Calculated properties

r2SCAN+U run on magnetoplumbite-type barium hexaferrite finished: formation enthalpy = -1.81 eV per atom
r2SCANh run on BaZnOSe (space group Cmcm) finished: formation enthalpy = -2.02 eV per atom
r²SCAN run on Ag6NiF12 (space group R-3) finished: formation enthalpy = -1.46 eV per atom
r²SCAN run on magnesium oxide (space group Fm-3m) finished: formation enthalpy = -2.97 eV per atom; vs expt.: formation enthalpy -601.5 kJ/mol (periclase, 298 K, assessed for consistency with phase equilibria)
r²SCAN run on rock-salt rubidium fluoride finished: formation enthalpy = -2.87 eV per atom; vs expt.: formation enthalpy -131.9 kcal/mol, or -2.86 eV/atom (298 K)
r²SCAN run on PdPt2Zn8 intermetallic (space group Immm) finished: formation enthalpy = -0.42 eV per atom
HSE06 run on BaGa2SiS6 (space group P1) finished: formation enthalpy = -1.17 eV per atom
r²SCAN run on Pr2Co3OsSi4 (praseodymium cobalt osmium silicide) (space group P-4m2) finished: formation enthalpy = -0.69 eV per atom
r²SCAN run on Sr4CoSbO8 (space group Cmmm) finished: formation enthalpy = -2.48 eV per atom
r²SCAN run on PrPd2Si (praseodymium palladium silicide) (space group Pnma) finished: formation enthalpy = -0.92 eV per atom
r²SCAN run on Sr2Ru3O8 (space group C2/m) finished: formation enthalpy = -1.81 eV per atom
r²SCAN run on SrCa3Ru4O12 (strontium calcium ruthenium oxide) (space group Pm) finished: formation enthalpy = -2.07 eV per atom
r2SCAN+U run on GeV3O9 (space group Cc) finished: formation enthalpy = -2.19 eV per atom
r2SCAN+rVV10 run on BaAg2S2 (barium silver sulfide) (space group P-3m1) finished: formation enthalpy = -1.05 eV per atom
r2SCAN+D4 run on C4H2ON3ClF6 (space group P-1) finished: formation enthalpy = -0.85 eV per atom
r²SCAN run on LaAgNb2O7 (space group P4/mmm) finished: formation enthalpy = -2.76 eV per atom
r2SCAN+rVV10 run on BaCuSb (barium copper antimonide) (space group P63/mmc) finished: formation enthalpy = -0.84 eV per atom
r²SCAN run on PtIn intermetallic (space group C2/m) finished: formation enthalpy = -0.57 eV per atom
r²SCAN run on TiAsTe (space group Immm) finished: formation enthalpy = -0.76 eV per atom
r²SCAN run on Cu8Ag (space group Immm) finished: formation enthalpy = 0.04 eV per atom
r²SCAN run on inverse perovskite Ti3AlN finished: formation enthalpy = -1.03 eV per atom
GGA-PBEsol run on Gd2Fe2I (space group P63/mmc) finished: formation enthalpy = -0.54 eV per atom
r²SCAN run on NaCaNiH6 (space group F-43m) finished: formation enthalpy = -0.38 eV per atom
r²SCAN run on Ni4GeB (space group C2/c) finished: formation enthalpy = -0.24 eV per atom